hybrid DFT (HSE06) gives tetragonal AgAsIn2S2 (#119) (pressure: 1 GPa) an a of 4.150 Å, a unit cell dimension c of 17.85 Å, a ρ of 5.150 g cm⁻³, an average nearest-neighbor distance of 2.529 Å, a shortest S–X distance (X in the first shell) of 2.505 Å and a maximum first-shell bond length around sulfur of 2.561 Å.
r²SCAN-L gives In2Al4N3P3 (P3m1) an E_f of -0.54 eV per atom.
hybrid DFT (HSE06) predicts that tetragonal Mo4Ta (#87) (biaxial ε∥ = +2.4%, (001) plane) has an atomic volume of 16.4 Å^3/atom.
DFT (r2SCAN) predicts that monoclinic CsGaS2 (#5) has a theoretical bandgap energy of 3.59 eV.